Simulation summary

According to HSE06 (partly with r2SCAN force constants) + T-matrix and Boltzmann transport, N-site Br in gallium nitride (GaN) (charge +2, no free-carrier scattering, 1e20 defects/cm³, averaged over directions) (remark: the same calculation in r2SCAN missed its lab check on dopants that give free carriers; the defect's scattering is probably a little low) has a κ_lat(200 K) of 149 W/(m·K), a κ_lat(400 K) of 78.4 W/(m·K) and a κ_lat(600 K) of 56.5 W/(m·K).
According to r2SCAN ΔSCF on r2SCAN+rVV10 geometries, an O atom (bonded to H and C, and to Cu of the surface) of intact adsorbed ethylene glycol on clean (111) surface of copper (coverage 1.14 per nm²) (remark: not checked against measurements) has a core-level O 1s binding-energy shift (relative to O bonded to H and C in gaseous glycol, 1.42 Å from its heavy neighbour, after adding the adsorbate-free surface's work function) of -0.91 eV, an initial-state part of the O 1s shift (relative to O bonded to H and C in gaseous glycol, 1.42 Å from its heavy neighbour, after adding the adsorbate-free surface's work function) of 2.06 eV and a final-state (screening) part of the O 1s shift (relative to O bonded to H and C in gaseous glycol, 1.42 Å from its heavy neighbour, after adding the adsorbate-free surface's work function) of -2.97 eV.
At the LAK on r2SCAN geometries level, an O atom (neighbours Ga at 1.88 Å (which has 5 O), Zn at 1.98 Å (4 O), In at 2.22 Å (4 O), In at 2.49 Å (6 O); 3.49 Å from the defect) at an O vacancy (charge +1; the missing O was bonded to 4 In; nearest metals In at 2.2 Å, In at 2.2 Å, In at 2.3 Å, In at 2.3 Å and Ga at 3.8 Å) in amorphous In-Ga-Zn-O (In:Ga:Zn = 3:1:1) (remark: a learned potential made the glass; it may ionize in a larger cell; this form is never the stable one in HSE06) shows a s-orbital spin population in the atom's PAW sphere of 0.004 electrons and a p-orbital spin population in the atom's PAW sphere of 0.040 electrons.
At the r2SCAN ΔSCF on r2SCAN+rVV10 geometries level, a C atom (in a molecule with no bond to the surface; bonded to 3 H and O) of intact adsorbed MeOH on (OH + H)/Si(100)-(2×1) (one pair per dimer, all OH on one side of the row) (coverage 0.85 per nm²) shows a C 1s BE (vs. E_vac of the adsorbate-free surface, one-point calibration to experiment) of 290.87 eV.